## CsYZnTe₃ (Cmcm), Bi substituting for Y (Bi_Y), 1 in every 6 substituted
N12-SX results
calculated largest spacing between adjacent energy levels near the Fermi level: 2.249 eV
calculated occupied-unoccupied gap: 2.249 eV

## Ru₂CoCuAl₄ (P4mm)
HSE06 results
density of states N(E) averaged over approximately E_F ± 0.2 eV: 0.328 states/eV per atom
spin polarization ratio near the Fermi energy: 12.46 %
largest atomic spin magnetic moment: 1.250 μB

## FrZnBi (P-6m2), (11-20) surface, 4.7 Å film
optPBE-vdW results
E_vac − E_VBM: 3.29 eV

## rhombohedral WS₂, atomically thin sheet, 4L
r2SCAN+rVV10 results
remark: doubtful
CBM depth below vacuum: 4.16 eV

## Ti₃Ir₂NiIn₂Al (Amm2)
PET-OMat-S (machine-learned potential) results
remark: without LO-TO splitting
highest optical phonon frequency at Γ: 358 1/cm

## HfTiSe₂Te₂ (Cm)
rVV10 results
atomic volume: 27.1 Å³/atom

## (110)-oriented MnP-type ZrTe surface (Pnma), d_slab = 10.0 Å
v2-sregTM results
density of states N(E) averaged over approximately E_F ± 0.2 eV: 0.797 states/eV per atom

## MgIr₂In (Fm3̄m)
r2SCAN results
unit cell dimension a: 6.314 Å

## La₂Pt₂In (P4/mbm)
LDA results
atomic volume: 23.3 Å³/atom

## AgZnAlSe₃ (P1)
PBEsol results
atomic volume: 23.5 Å³/atom

## HfWTi₂O₈ (Cmmm)
HSE06 results
calculated energy band gap: 0.00 eV

## SrLaAsS (R3m)
SCAN results
remark: doubtful: it includes the strain energy of another functional's geometry
E_form: -2.06 eV atom⁻¹

## FeCu₂Al₄ (I4/mmm)
PBEsol results
density of states N(E) averaged over approximately E_F ± 0.4 eV: 0.482 states/eV per atom
G_Hill: 75.36 GPa
VRH Young's modulus: 189.4 GPa
elastic stiffness constant C11: 243.1 GPa
elastic stiffness constant C12: 49.86 GPa
elastic stiffness constant C13: 89.96 GPa

## Sr₂GeTe₄ (Ama2), I substituting for Te (I_Te) (site 3 of 3), 1 in every 16 substituted
PBEsol results
calculated largest spacing between adjacent energy levels near the Fermi level: 0.295 eV
calculated occupied-unoccupied gap: 0.000 eV

## (100)-oriented BaNbRhAs₂ surface (I4̄m2), d_slab = 10.2 Å
r2SCAN+SOC results
density of states N(E) averaged over approximately E_F ± 0.2 eV: 0.516 states/eV per atom

## BaWO₄ (C2/c), Ir substituting for W (Ir_W), 1 in every 4 substituted
MS0 results
remark: doubtful: it includes the strain energy of another functional's geometry
energy of substitution: 8.23 eV

## RbBrCl2 (P63/mmc), Te substituting for Br, 1 in 8
LDA results
calculated largest spacing between adjacent energy levels near the Fermi level: 1.083 eV
calculated occupied-unoccupied gap: 0.000 eV

## α-Ta, Gd on a lattice site (Gd_Ta), 1 in every 32 substituted
PBEsol results
unit cell dimension a: 3.294 Å
mean dopant–neighbour distance over the 8 closest atoms: 2.921 Å
change in average atomic volume: 1.166 %

## (001)-oriented TiGaAl surface (I4₁/amd), d_slab = 18.0 Å
PBEsol results
work function φ: 4.23 eV

## CsLaTe2 (R-3m), (11-20) surface, 9.4 Å film
r2SCAN results
specific surface energy: 0.42 J/m^2

## LiBa₅Nb₄O₁₅ (R3̄m), F substituting for O (F_O) (site 1 of 3), 1 in every 15 substituted
r2SCAN+D3(BJ) results
energy of substitution: 0.48 eV

## Cs₂RuF₂Br₄ (I4/mmm)
optB88-vdW results
calculated energy band gap: 0.32 eV

## HfRh₂Zn (P4/mmm), neutral vacant Zn site (Va_Zn), 32-atom cell, μ_i = μ_i(pure element)
r2SCAN+SOC results
remark: doubtful: it includes the strain energy of another functional's geometry
ΔE_f: 2.37 eV

## V4AuSiC2 (P-6m2), (11-20) surface, 5.8 Å film
r2SCAN+SOC results
work function φ: 4.15 eV